Simulation summary

Cu2Al3 (P-3m1) by PBEsol => density of states within about 0.2 eV of the Fermi level 0.281 states/eV per atom
La2CdSi (Amm2) by PBE => density of states within about 0.2 eV of the Fermi level 1.076 states/eV per atom, mean Fermi velocity 2.017 10⁵ m/s
Ru2CoSn (Fm-3m) by PBE => density of states within about 0.2 eV of the Fermi level 1.607 states/eV per atom, mean Fermi velocity 2.019 10⁵ m/s, spin polarisation near the Fermi level -23.05 %, largest spin moment on one atom 1.810 μB
Au5Ag, (100)-cut slab, ~14 Å thick ({111} of the parent cubic lattice), outermost Au replaced by Pd by PBEsol (remark: doubtful) => density of states within about 0.2 eV of the Fermi level 0.527 states/eV per atom
CoFe, (11-20)-cut slab, thickness t ≈ 9 Å by LDA (remark: doubtful: a missing or small moment may come from starting with too little spin, or none) => density of states within about 0.2 eV of the Fermi level 2.492 states/eV per atom
ZrTiN2 (110) surface (P4/mmm), 4.4 Å thick layer by PBE => density of states within about 0.2 eV of the Fermi level 0.555 states/eV per atom
HfTeS2 (P21/m), sheet, 2 layers by r2SCAN+rVV10 => density of states within about 0.2 eV of the Fermi level 0.105 states/eV per atom
Li3Cd (110) surface (Fm-3m), 4.7 Å thick layer by PBEsol => density of states within about 0.2 eV of the Fermi level 0.580 states/eV per atom
MgSnS2 (P4/mmm) by LDA => density of states within about 0.2 eV of the Fermi level 0.063 states/eV per atom
Hf2TiCN2 (Imm2) by PBE => density of states within about 0.2 eV of the Fermi level 0.325 states/eV per atom
hcp Cu (0001) surface, 16.6 Å thick layer by PBE => density of states within about 0.2 eV of the Fermi level 0.332 states/eV per atom
Zr2SiGe (100) surface (Pmn21), 5.7 Å thick layer by PBEsol => density of states within about 0.2 eV of the Fermi level 0.422 states/eV per atom
anatase IrO2 (I41/amd), (001) surface, 9.6 Å film by PBEsol => density of states within about 0.2 eV of the Fermi level 0.768 states/eV per atom
IrPt (R-3m) by LDA => density of states within about 0.2 eV of the Fermi level 1.304 states/eV per atom, mean Fermi velocity 5.008 10⁵ m/s
GaBNSb (11-20) surface (P3m1), 8.6 Å thick layer by MS2 => density of states within about 0.2 eV of the Fermi level 0.065 states/eV per atom
C40 NbSi2 (0001) surface, 6.6 Å thick layer by PBEsol => density of states within about 0.2 eV of the Fermi level 0.890 states/eV per atom
B3N2As (100) surface (C2/m), 16.2 Å thick layer by LDA => density of states within about 0.2 eV of the Fermi level 0.133 states/eV per atom
TaMoN2 (P-3m1) by rev-vdW-DF2 => density of states within about 0.2 eV of the Fermi level 0.402 states/eV per atom, mean Fermi velocity 6.011 10⁵ m/s
TaN, (10-10)-cut slab, thickness t ≈ 7 Å by revPBE => density of states within about 0.2 eV of the Fermi level 0.369 states/eV per atom
HfMoN2 (11-20) surface (P-6m2), 8.9 Å thick layer by LDA => density of states within about 0.2 eV of the Fermi level 0.450 states/eV per atom
corundum-type Ti2O3 (R-3c), (0001) surface, 4.6 Å film by PBEsol => density of states within about 0.2 eV of the Fermi level 0.615 states/eV per atom
rock-salt HfN (Fm-3m), (001) surface, 4.5 Å film by r2SCAN => density of states within about 0.2 eV of the Fermi level 0.425 states/eV per atom
NiSi2, (111)-cut slab, thickness t ≈ 9 Å by LDA => density of states within about 0.2 eV of the Fermi level 0.347 states/eV per atom
Pd2GaSb (Pmn21) by r2SCAN => density of states within about 0.2 eV of the Fermi level 0.241 states/eV per atom